scheelite HoVO4
functional: DFT-PBEsol
magnetic moment: 0.67 μB/atom